Crystal  Case  Theory  Remark  Result
dissociation step [Ru(C₂H₄NO₂)₂(H₂O)₂]⁺ = [Ru(C₂H₄NO₂)₂(OH)(H₂O)] + H⁺ (aqueous)  ligand, in any protonation state: glycinate  ωB97M-V/SMD//B3LYP-D4 with 12 explicit outer waters  this method missed its lab check; the method's mean absolute error on like measurements is 1.6 log units  pKa (25 °C) 4.7; ΔG°_rxn(25 °C) 27.1 kJ mol⁻¹
dissociation step [Sr(HSO₄)(H₂O)₇]⁺ = [Sr(SO₄)(H₂O)₇] + H⁺ (aqueous)  ligand, in any protonation state: sulfate  ωB97M-V/C-PCM//B3LYP-D4 with no outer waters and a literature proton hydration energy  the same calculation in ωB97M-V/SMD missed its lab check  pKa (25 °C) 0.5